{"formula": "tetragonal Cs2BaBr4", "sg": "P-4", "xc": "r2SCAN+rVV10", "cell volume per atom [Å^3/atom]": 39}
{"formula": "orthorhombic KCu4Te4", "sg": "Pmma", "xc": "r2SCAN meta-GGA", "formation energy from the elements [eV/atom]": -0.3}